Computed values

At the transition-state theory on rev-vdW-DF2//r²SCAN+rVV10 level, the reaction [C2H3O2]* + MoO2Br2 → Br* + [C2H3O2]MoO2Br* at a full inhibitor layer of acetic acid (bound by AcOH → C2H3O2* + ½ H2; 5.6 per nm²) on clean TiN(100) (lateral cell area 1.78 nm², under 10 Pa of gas) (remark: not checked against measurements; from a constrained structure, not a true saddle; in the adsorbed product the ligand only bridges to the surface; the constraint may raise the top; with estimated vibrations) shows a log k_b (base 10, backward reaction, s⁻¹) at 400 °C of 7.0. According to transition-state theory on rev-vdW-DF2//r²SCAN+rVV10, tricarbonyl(cycloheptatriene)molybdenum adsorbed on a full inhibitor layer of acetylacetone (enol) (bound by Hacac → C5H7O2* + ½ H2; 2.7 per nm²), less one molecule per cell, on clean tungsten (110) surface (lateral cell area 1.48 nm², under 10 Pa of gas) (remark: not checked against measurements; with estimated vibrations) has a base-10 logarithm of the equilibrium fractional coverage of the intact adsorbate at 250 °C, without reactions of 0.0. According to rev-vdW-DF2, PH3(ads) on Ru(0001) (remark: this method missed its lab check on binding energies; some starts fell apart, so it may be short-lived) has an adsorption Gibbs free energy ΔG_ads(T, p) at T = 200 °C and p = 10 Pa, harmonic approximation of -0.50 eV, an adsorption Gibbs free energy ΔG_ads(T, p) at T = 300 °C and p = 10 Pa, harmonic approximation of -0.28 eV and an adsorption Gibbs free energy ΔG_ads(T, p) at T = 400 °C and p = 10 Pa, harmonic approximation of -0.06 eV. According to B2GP-PLYP-D3(BJ)//ωB97X-D3(BJ), dissociative electron attachment to gas-phase OsF4 yielding F⁻ and OsF3 (remark: not checked against measurements; a ground state's spin is unsure) has a thermochemical reaction threshold ΔE(0 K) of 0.89 eV. At the HSE06 level, Al-site Zr (Zr_Al) in ordered In0.125Al0.875N (Cm) (ordered compound, not a random alloy, Wyckoff site 4b, 4 × N at d_avg = 1.90 Å) (remark: a further charge may be stable; this method missed its lab check) shows a highest stable defect charge state of 1 e and a lowest charge state that is stable of 0.00 e. According to r²SCAN on r²SCAN+rVV10 geometries, a free-standing (101) slab of tetragonal (P42/nmc) Hf0.5Zr0.5O2 with 5 cation layers (indices based on a 3.6 × 3.6 × 5.2 Å unit cell, alternating Hf/Zr layers, 4 NH substituted for O per 45 Å² on each side) (remark: not checked against measurements; sensitive to the arrangement of H) has an absolute vacuum-level difference between the two surfaces of 0.06 eV. At the r²SCAN+rVV10 level, a 6-atom Ag cluster on α-cristobalite SiO2(101) with 4.9 single silanols per nm² (lowest heaped or upright form) shows a shortest Ag-Ag distance in the cluster of 2.64 angstrom, a distance to the nearest surface O atom of 2.40 angstrom, a q_B(cluster) of 0.11 e, a net spin magnetisation of the cluster by Hirshfeld partitioning of 0.0 Bohr magnetons and an adhesion energy relative to the free cluster frozen in its supported geometry (positive = bound) of 1.51 eV. According to ωB97M-V/SMD//B3LYP-D4 with no outer waters, the aqueous [Ga(H2PO4)2(H2O)4]⁺ ion (octahedral, singlet, ligand bound by 2 phosphoryl O, protonated at phosphoryl O ×4; ligand, in any protonation state: phosphate) has an intrinsic atomic orbital partial charge on gallium of 1.34 e, an average charge of one H2PO4 ligand from intrinsic atomic orbital analysis of -0.59 e, a mean net charge per inner-sphere water molecule in the intrinsic atomic orbital basis of 0.21 e and an IAO partial charge of the most positively charged hydrogen atom of 0.453 e. At the TASK level, missing N atom near the interface of a SiO2 film on GaN(1-100) (1.8 Å inside the GaN layer from interface no. 2, 4-fold Ga coordination) (remark: one site in one model; not converged with the cell's size; the same calculation in HSE06 missed its lab check) shows a Hubbard U of the defect level, U_eff, with q = -1 as the middle charge state of 1.84 eV and a Hubbard U of the defect level, U_eff, with q = -2 as the middle charge state of -0.39 eV. At the ωB97X-D3(BJ) level, the gas-phase reaction Hf(CH3O)3Cp + HOSiH2OSiH2OH → Hf(OSiH2OSiH2OH)(CH3O)2Cp + CH3OH (second reactant: a molecular model of a pair of neighbouring silanols; surface modeled: silica) shows a singlet TS entropy relative to isolated reactants (T = 298 K, p = 1 bar) of -239.6 J/(mol K) and a ZPE contribution to ΔH‡ relative to the separated reactants on the singlet surface of 0.4 kJ mol⁻¹. According to PBE0-D3(BJ)//ωB97X-D3(BJ), e + TiCl2(OH) → Cl + TiCl(OH)+ + 2e (dissociative ionization, gas phase) (remark: not checked against measurements) has a thermochemical reaction threshold ΔE(0 K) of 12.07 eV. At the transition-state theory on rev-vdW-DF2//r²SCAN+rVV10 level, the reaction AlMe3 → C3H8Al* + H* (by C-H scission; AlMe3 = trimethylaluminium) at a full inhibitor layer of butanethiol (bound by BuSH → C4H9S* + ½ H2; 6.1 per nm²) on clean copper (111) surface (lateral cell area 1.48 nm², under 10 Pa of gas) (remark: not checked against measurements; a structure isn't fully relaxed; from a constrained structure, not a true saddle; includes a rearrangement of the surface; the inhibitors move aside, over an unknown barrier; with estimated vibrations) shows a log10 of the surface reaction rate constant relative to the adsorbed state, k in s⁻¹, T = 250 °C of -19.3. At the r²SCAN+rVV10 level, a 6-atom Cu cluster on bare GaAs(110) (remark: this method missed its lab check; reactions weren't searched for, so a lower one may exist) shows an energy of the surface-bond-breaking configuration relative to the lowest-energy intact configuration of -0.20 eV. At the HSE06 (partly with r²SCAN force constants) + T-matrix and Boltzmann transport level, B-site Y (Y_B) in BN (F-43m) (charge q = 0, n_def = 1×10²⁰ cm⁻³) (remark: the same calculation in r2SCAN missed its lab check; from a small supercell, whose images affect the defect strongly) shows a κ_L at 200 K of 345 W m⁻¹ K⁻¹, a κ_L at 400 K of 273 W m⁻¹ K⁻¹ and a κ_L at 600 K of 245 W m⁻¹ K⁻¹. According to HSE06, O on C's site next to a vacancy of C in C (Fd-3m) (charge -1, spin 3/2, about Cs symmetry, nucleus: O with 2 C at 1.42 Å, part of the defect, 2.05 Å from the atom with the most spin) (remark: the ground state is unsure) has a ¹⁷O A_iso of -53.2 MHz, a ¹⁷O anisotropic HFCC A_aniso (A∥ = A_iso + 2A_aniso) of -6.64 MHz, an electric quadrupole interaction constant eQV_zz/h of O-17 of -12.1 MHz, an EFG asymmetry parameter η of 0.78, a net unpaired spin inside the atomic Voronoi polyhedron of 0.134 electrons and a s contribution to the site's PAW-sphere spin magnetisation of 0.017 electrons. According to ωB97X-D3(BJ), gaseous VOBr⁻ (quartet, anion of: bromooxovanadium) has a harm. freq. (mode 1/3, ascending) of 106 cm⁻¹, a harm. freq. (mode 2/3, ascending) of 247 cm⁻¹ and a harm. freq. (mode 3/3, ascending) of 949 cm⁻¹.